{"compound": "B-precovered Ir(111) (23.3 B per nm²) with adsorbed CH", "system": "surface cell area 1.03 nm²", "method": "r2SCAN+rVV10//rev-vdW-DF2", "remark": "the same calculation in rev-vdW-DF2 missed its lab check on clean surfaces; the surface itself rearranges; the layer rearranges into a lower form than its reference; the search may have missed a lower arrangement of the layer", "reaction energy of formation from gaseous CH4 and gaseous H2 [eV]": -0.27, "ΔE_ads relative to the clean surface (positive = weaker adsorption) [eV]": -0.68}
{"compound": "gaseous PI⁻", "system": "doublet, anion of: phosphorus monoiodide", "method": "ωB97X-D3(BJ)", "distance between P and I [Å]": 2.477}
{"compound": "net deposition reaction MoI4 (g) + 4⁄3 BH3 (g) -> Mo (s) + 4⁄3 BI3 (g) + 2 H2 (g)", "method": "rev-vdW-DF2", "remark": "this method missed its lab check, putting depositions too far uphill", "electronic energy of reaction [eV]": -1.32, "reaction Gibbs energy at 200 °C with all gaseous species at partial pressures of 1 bar [eV]": -1.79, "reaction Gibbs energy at 300 °C with all gaseous species at partial pressures of 1 bar [eV]": -1.86, "reaction Gibbs energy at 400 °C with all gaseous species at partial pressures of 1 bar [eV]": -1.93}
{"compound": "diamond cubic Si", "space_group": "Fd-3m", "system": "C_i–O_i, charge +1, spin 1/2, about Cs symmetry, nucleus: C with 3 Si at 1.79 to 1.82 Å, part of the defect and with the most spin", "method": "DD-PBE0 on HSE06 geometries", "remark": "sensitive to the k-mesh; rough, as it's sensitive to the k-mesh", "¹³C Fermi contact term a [MHz]": 35.1, "dipolar ¹³C hyperfine coupling constant T (A∥ = a_iso + 2T) [MHz]": 40.2}
{"compound": "the reaction Ru(acac)3(g) + 9 Zn(C2H5)2(g) → Ru(s) + 9 Zn(g) + 45/2 C2H4(g) + 6 CO(g) + 21/2 H2(g)", "system": "acac: acetylacetonate", "method": "ωB97M(2) with measured sublimation enthalpies", "remark": "the same calculation in ωB97M-V missed its lab check", "reaction enthalpy ΔH at T = 298 K [eV]": 26.08}
{"compound": "amorphous In2O3 (a-In2O3)", "system": "O atom (bonded to 4 In; 3.33 Å from the defect) at interstitial H (charge -1; as H on metal; nearest metals In at 1.7 Å, In at 2.0 Å, In at 3.0 Å, In at 3.1 Å and In at 3.1 Å)", "method": "r2SCAN meta-GGA", "remark": "not checked against measurements; a learned potential made the glass; usually not the lowest form at this charge; includes a lasting rearrangement of the glass; without the cell's charged background, about 0.2 eV higher per unit of positive charge; with the core hole its sign may differ", "initial-state chemical shift of the O 1s binding energy from its mean in the defect-free film [eV]": -0.11, "change in the atom's initial-state O 1s binding energy on introducing the defect [eV]": 0.09}
{"compound": "periclase (MgO)", "system": "Al_Mg–H_i, in the q = 0 charge state", "method": "r2SCAN meta-GGA", "Bader charge of one O atom 0.9 Å from the defect center [e]": -1.67, "⟨q_Bader⟩ over 2 Mg atoms at 1.8 Å from the defect centre [e]": 1.67, "⟨q_Bader⟩ over 2 O atoms at 2.2 Å from the defect centre [e]": -1.68, "Bader charge of one O atom 2.5 Å from the defect center [e]": -1.66, "Bader charge of one Mg atom 2.8 Å from the defect center [e]": 1.66, "⟨q_Bader⟩ over 2 O atoms at 3.0 Å from the defect centre [e]": -1.68}
{"compound": "pristine W(110)", "system": "reaction Hf(NMe2)4 → C8H23HfN4* + H* (by C-H scission; Hf(NMe2)4 = tetrakis(dimethylamido)hafnium) at a full inhibitor layer of butanethiol (bound by BuSH → C4H9* + S* + ½ H2; 2.7 per nm²), less one molecule per cell,, 1.48 nm² supercell", "method": "optB88-vdW//r2SCAN+rVV10", "remark": "not checked against measurements; an unconfirmed saddle", "saddle-point energy relative to the isolated reactants [eV]": -0.72, "transition-state energy relative to the adsorbed state [eV]": 0.62, "increase in TS energy caused by the inhibitor, relative to the uninhibited surface, each at its best site [eV]": 2.21}
{"compound": "dissociative ionization of gaseous AsOF3 into AsF3 + O⁺ + 2 e⁻ by electron impact", "method": "r2SCAN-D4//ωB97X-D3(BJ)", "remark": "not checked against measurements", "thermochemical onset at 0 K [eV]": 16.55}
{"compound": "Ruddlesden-Popper phase Ba3Zr2O7", "system": "zero applied stress", "method": "DFT-LDA", "remark": "not checked against measurements", "energy relative to 2 perovskite BaZrO3 + 1 rock-salt BaO [meV per formula unit]": -188.8}
{"compound": "TiF_ad → Ti_ad + F_ad on Ti5Si3 (0001) (Si/Ti termination)", "method": "rev-vdW-DF2", "d(Ti–F) at the transition state for the bond being cleaved [Å]": 3.45, "magnitude of the imaginary frequency at the transition state in the rigid-slab approximation [cm-1]": 98, "net adsorbate charge at the transition state from Bader analysis [e]": 0.18, "ΔZPE‡ (forward) [eV]": -0.01}
{"compound": "rutile SnO2", "system": "Ga_Sn, charge +1, spin 1, about C2v symmetry, nucleus: Sn with 6 O at 2.05 to 2.09 Å, 4.86 Å from the atom with the most spin, mean of 4 alike", "method": "r2SCAN on HSE06 geometries", "remark": "the isotropic part lacks core polarization", "Fermi contact term of the ¹¹⁹Sn hyperfine interaction [MHz]": 11.1, "¹¹⁹Sn dipolar hyperfine coupling T (A∥ = a_iso + 2T) [MHz]": -0.24}
{"compound": "wurtzite AlN alloyed with Mg and Mo at 6.25% and 2.08% of the cation sites, respectively", "system": "zero pressure, one Al44Mg3MoN48 SQS", "method": "r2SCAN+rVV10", "crystal density [g cm⁻³]": 3.320, "effective frequency of polar phonons polarised perpendicular to c [cm-1]": 654, "effective polar phonon frequency for E ∥ c [cm-1]": 585}
{"compound": "F in place of one Ti atom 4.6 Å below the Si/Ti-terminated C54-TiSi2(131) surface", "system": "axes a < b < c, F relaxes off the site", "method": "RPBE on rescaled rev-vdW-DF2 geometries", "remark": "the same calculation in rev-vdW-DF2 missed its lab check on pure metals; a host atom moved far off its site", "energy to replace one titanium atom with fluorine, referred to gaseous HF less half a molecule of H2 and to solid titanium [eV]": 4.41}
{"compound": "ZrN", "space_group": "Fm-3m", "system": "Sn on Zr's site, rich limits set by the pure elements or spontaneous vacancies, ignoring other compounds", "method": "PBEsol on r2SCAN geometries", "remark": "not checked against measurements", "E_sol(Sn), Zr-rich, μ_Sn = E_bulk(Sn) [eV]": 5.78, "E_sol(Sn), N-rich, μ_Sn = E_bulk(Sn) [eV]": 2.81}
{"compound": "non-crystalline ZrO2", "system": "reaction Zr-O + H2 → Zr-H + H-O of one molecule with one Zr-O bond, minimum over the sampled bonds of this type", "method": "r2SCAN+rVV10", "remark": "barely checked against measurements; a learned potential made the glass; probably about 0.2 eV too low, to judge by coupled cluster on molecules; the search is unsure in glasses with a metal; the attacked bond doesn't fully break; a higher saddle may lie on the way", "TS energy (relative to the isolated molecule and bare glass) [eV]": 0.85}